Computed values

Formula; Space group; Case; Method; Surface formation energy [J/m²]
(10-17) VNaO2 surface; R-3m; -; r2SCAN; 1.11
LiMgAlH6; P321; (30-32) surface; r2SCAN; 0.63
(131) Ta5B6 surface; Cmmm; -; r2SCAN; 2.95
(40-41) Co12NdB6 surface; R-3m; -; r2SCAN; 2.70